Computed values

Crystal & Symmetry & Functional & Remark & Result \\
\hline
La2CCl2 & P-3m1 & r2SCAN+D3(BJ) & - & calculated smallest direct gap 0.678 eV \\
HoFe3B2 & P6/mmm & MGGAC & doubtful & density of states within about 0.2 eV of the Fermi level 1.204 states/eV per atom \\